{"compound": "CuSbS", "space_group": "Pnma", "method": "r²SCAN", "450 nm reflectance [%]": 44, "550 nm reflectance [%]": 41, "633 nm reflectance [%]": 40, "650 nm reflectance [%]": 40}
{"compound": "silver neptunium titanium oxide AgNpTiO6", "space_group": "P-31c", "method": "r²SCAN shifted to the HSE06 gap+SOC", "long-wavelength refractive index": 2.64, "ε_inf": 6.97, "real refractive index (589 nm)": 2.69, "long-wavelength birefringence": 0.306, "refractive-index anisotropy at 589 nm": 0.280, "energy at which direct absorption first reaches 1 per micrometre [eV]": 1.79}
{"compound": "Mg8ZnGa2", "space_group": "C2/m", "method": "r²SCAN", "resistivity–mean free path product along the worst axis [×10⁻¹⁶ Ω m²]": 16.4}
{"compound": "TiPd7 intermetallic", "space_group": "I4/mmm", "method": "r²SCAN", "formation enthalpy [eV atom⁻¹]": -0.38}
{"compound": "nickel palladium telluride NiPdTe3", "space_group": "Cmc2_1", "method": "r²SCAN", "spectral width of the hyperbolic regime [eV]": 0.00, "mean imaginary part of the interband dielectric function from 800 to 2500 nm": 49}
{"compound": "indium gallium telluride In2GaTe4", "space_group": "I-42m", "method": "r²SCAN+rVV10", "remark": "elastically unstable", "C11 [GPa]": 48.3, "C12 [GPa]": 13.7, "C13 [GPa]": 15.6, "C33 [GPa]": 14.4, "C44 [GPa]": 15.0, "C66 [GPa]": -12.6}
{"compound": "C14H12ClNO2", "space_group": "P-1", "method": "r²SCAN+rVV10 shifted to the HSE06 gap", "energy at which direct absorption first reaches 1 per micrometre [eV]": 3.31, "theoretical absorption edge offset above Eg [eV]": 0.01, "energy at which direct absorption first reaches 10 per micrometre [eV]": 3.34, "optical absorption coefficient for vertical transitions at a wavelength of 589 nm [per μm]": 0.00, "ideal solar cell efficiency for a 0.5 μm thick absorber with direct absorption only [%]": 1.9}
{"compound": "MgRh", "space_group": "C2/m", "method": "r²SCAN", "average Bader volume of Mg [Å3]": 5.5, "average Bader volume of Rh [Å3]": 24.9}